DFT results

alpha-trisilicon tetranitride, niobium-on-silicon substitution, Wyckoff 6c, CN = 4 (N), d$_{avg}$ = 1.74 Å | DD-RSH-CAM | shortest Nb–N bond length, q = -3 1.99 Å | displacement of Nb from the lattice site in charge state -3 0.37 Å | shortest Nb–N bond length, q = -4 2.04 Å | displacement of Nb from the lattice site in charge state -4 0.44 Å